First-principles data

amorphous 50Ta2O5–27Bi2O3–23Nb2O5 (mol%) by r²SCAN+rVV10 (remark: a learned potential made the glass) -> material density 7.140 g/cm^3, elastic modulus (E) 74.1 GPa, average coordination number of the cations 5.71, mean bond length 2.075 angstrom, formation energy relative to the pure elements -2.65 eV atom⁻¹
amorphous Si80B20 oxynitride with 40% N by r²SCAN with HSE06's shift (remark: a learned potential made the glass) -> calculated Tauc band gap 5.17 eV, real part of the refractive index at 633 nm 1.683
amorphous 37Ta2O5–51.9TiO2–11.1Nb2O5 (mol%) by r²SCAN+rVV10 (remark: a learned potential made the glass) -> material density 5.976 g/cm^3, elastic modulus (E) 96.5 GPa, average coordination number of the cations 5.65, mean bond length 1.953 angstrom, formation energy relative to the pure elements -3.07 eV atom⁻¹
amorphous Sb17Ge6Se77 by r²SCAN+rVV10 (remark: a learned potential made the glass) -> material density 4.686 g/cm^3, elastic modulus (E) 15.1 GPa, average CN 2.34, mean bond length 2.495 angstrom, formation energy relative to the pure elements -0.0685 eV atom⁻¹